Computed values

LaIrAuGa₂ (space group P4/nmm), (100) face, 4.3 Å film; r2SCAN; surface formation energy 1.05 J m-2
Mg₂Pd₃Sb (space group P3̄m1), (112̄0) face, 9.1 Å film; HSE06 (remark: doubtful: it includes the strain energy of another functional's geometry); surface formation energy 0.87 J m-2
Pb₂CdSSe₂ (space group Imm2), (100) face, 10.3 Å film; rVV10 (remark: doubtful: it includes the strain energy of another functional's geometry); surface formation energy 0.68 J m-2
MgNiIn (space group Pnma), (010) surface, 6.4 Å film; HSE03 (remark: doubtful: it includes the strain energy of another functional's geometry); surface formation energy 1.00 J m-2